[DFT (PBEsol)] monoclinic Sn3Pb3TeSe5 (Cm, monoclinic): ΔEf = -0.46 eV/atom
[PET-OMAD-S (machine-learned potential)] SrMgAgSn2 (I-4m2): ΔEf = -0.45 eV/atom
[hybrid DFT (HSE06)] Pd13Te3 (Fd-3m), Se substituting for Te (site 1 of 2), 1 in 6 (remark: doubtful: it includes the strain energy of another functional's geometry): substitution energy E_sub = 0.67 eV
[DFT (PBEsol)] (10-11)-oriented trigonal Ga2Pt2Rh surface (P-3m1, trigonal), 8.8 Å film: surface energy γ = 1.62 J/m2
[HSE03] (10-10)-oriented hexagonal CdCuGd surface (P-62m, hexagonal), 6.4 Å film: net magnetization = 2.71 Bohr magnetons per atom
[SevenNet-l3i5 (machine-learned potential)] orthorhombic AlZnCa (Imm2, orthorhombic): ΔEf = -0.33 eV/atom
[hybrid DFT (HSE06)] monoclinic AlGa2PAs2 (C2, monoclinic), neutral missing As atom (v_As) (site 3 of 4), 48-atom cell, from the pure elements (remark: doubtful: it includes the strain energy of another functional's geometry): energy of formation = 3.90 eV
[optPBE-vdW] (100)-oriented tetragonal ScNaK2F6 surface (I4/m, tetragonal), 11.9 Å film: VBM depth below vacuum = 6.96 eV
[hybrid DFT (HSE06)] monoclinic AgCr2S4 (C2/m, monoclinic): net magnetization = 0.73 Bohr magnetons per atom
[DFT (PBEsol)] cubic Al7Au (Fm-3m, cubic), Zn atom occupying an Al lattice site (Zn_Al) (next to 12 Al), 1 in 56: substitution energy E_sub = 0.22 eV
[rVV10] trigonal Pt2TiSe3Te3 (P3m1, trigonal), Cl atom occupying a Te lattice site (Cl_Te) (site 3 of 3), 1 in 12: near-Fermi-level density of states (DOS, window half-width ≈ 0.4 eV) = 0.514 states/eV per atom, spin polarization around the Fermi energy = 23.60 %, net spin magnetization integrated over the cell = 1.421 Bohr magnetons, maximum site-projected spin moment = 0.362 Bohr magnetons
[mBEEF] (100)-oriented monoclinic AuNb4 surface (C2/m, monoclinic), 20.2 Å film: electron work function = 3.48 eV
[DFT (r2SCAN)] (100)-oriented tetragonal InZn2LaMg surface (I-4m2, tetragonal), 4.4 Å film: mean NN distance = 2.682 angstrom, vertical distance between the film's topmost and bottommost nuclei = 2.862 angstrom, smallest interatomic separation = 2.477 angstrom
[r2SCAN+SOC] tetragonal SnRh8 (I4/mmm, tetragonal): V/N = 14.4 Å³ per atom
[hybrid DFT (HSE06)] (010)-oriented orthorhombic Ga2CuAsSe2 surface (Cmc21, orthorhombic), 6.8 Å film: calculated minimum vertical band gap = 1.904 eV
[PET-OMAD-S (machine-learned potential)] Zn7S6Se (Cm), neutral Zn vacancy (site 3 of 7), 28-atom cell, from the pure elements: energy of formation = 4.12 eV
[DFT (PBEsol)] monoclinic ordered KO3I0.5Cl0.5 (Pm, monoclinic) (remark: doubtful): ΔEf = -0.96 eV/atom
[r2SCAN+SOC] monoclinic Ta2PtS4Se2 (C2/m, monoclinic), freestanding sheet, 1 layer: electron work function = 5.25 eV
[HSE03] (110)-oriented tetragonal La2AsTe surface (P4/mmm, tetragonal), 15.6 Å film: calculated band-gap energy = 0.00 eV
[r2SCAN+rVV10] Ti2Ir3Rh3 (P-6m2), Ta substituting for Ti (site 2 of 2), 1 in 6: near-Fermi-level density of states (DOS, window half-width ≈ 0.4 eV) = 0.724 states/eV per atom
[hybrid DFT (HSE06)] (100)-oriented monoclinic Cu3Ni8 surface (C2/m, monoclinic), 11.3 Å film (remark: doubtful: it includes the strain energy of another functional's geometry): surface energy γ = 1.32 J/m2
[DFT-LDA] Ge2Si5 (I-4m2), neutral Ge vacancy (site 1 of 2), 70-atom cell, Ge-rich (remark: doubtful: it includes the strain energy of another functional's geometry): energy of formation = 3.50 eV
[r2SCAN-L] CsCl-type AuSc, Hf atom occupying a Sc lattice site (Hf_Sc), 1 in 16 (remark: doubtful: it includes the strain energy of another functional's geometry): substitution energy E_sub = 0.86 eV
[revTPSS] rhombohedral BiCd2SbO6 (R3, rhombohedral): mh* (harmonic average over directions) = 2.097 m_e